Task: estimate the DFT (LDA) result for In2SnGeN4 (space group I-42m, tetragonal).
Answer: density of states within about 0.2 eV of the Fermi energy 0.112 states/eV per atom

Q: What does DFT-HSE06 give for Rh3V2Mg (space group P4/mmm, tetragonal)?
A: The net magnetization is 0.47 Bohr magnetons per atom.

Task: estimate the DFT-HSE06 result for chalcopyrite AlAgS2 (+2% uniaxial strain along [001], other dimensions held).
Answer: calculated E_g 3.11 eV
As measured, unstrained AlAgS2 (chalcopyrite, I-42d) has a band gap of 3.13 eV.

Task: estimate the HISS+SOC result for ZrBi2BaO6 (space group R-3, rhombohedral) (at 1.5 GPa).
Answer: calculated E_g (direct) 4.161 eV